## m-HfO2 (111) slab in vacuum (P21/c, 5 cation layers), -3% in-plane biaxial strain, unpassivated
PBEsol on r²SCAN+rVV10 geometries results
remark: not checked against measurements
specific surface energy (mean of both faces, relative to the equally strained crystal): 1.31 J/m2
E − E_bulk(monoclinic P21/c, unstrained): 448.0 meV per cation
relative energy of the identically strained bulk counterpart (unstrained monoclinic P21/c bulk taken as zero): 74.8 meV per cation
magnitude of the vacuum-level step across the film: 0.00 eV

## a free-standing (100) film of 8 cation layers cut from anatase (I41/amd) TiO2, 2×1 cell, with 4 HF taken up on each face per 72 Å² cell
r²SCAN+rVV10 results
remark: not checked against measurements
specific surface energy (mean of both faces, relative to the crystal and free HF at 0 K): -0.38 J/m2
mean HF uptake energy per molecule, relative to the adsorbate-free film (negative if downhill): -1.509 eV

## ZrSi2 in No. 63, (021)-oriented surface, outer planes as cut: Zr/Zr/Si/Si at depths of 0.0/0.3/0.9/1.3 Å, axes: 3.7 × 14.8 × 3.7 Å
rev-vdW-DF2 results
remark: not checked against measurements
specific surface energy (at mid-range chemical potentials): 2.67 J/m2
specific surface energy (Si-poor limit): 2.61 J/m2
specific surface energy (Si-rich limit): 2.73 J/m2

## m-ZrO2 (-101) slab in vacuum (P21/c, 12 cation layers), adsorbate-free
LDA on r²SCAN+rVV10 geometries results
remark: not checked against measurements
specific surface energy (mean of both faces): 1.52 J/m2
energy with respect to the bulk monoclinic (P21/c) phase: 279.2 meV per cation
magnitude of the vacuum-level step across the film: 0.00 eV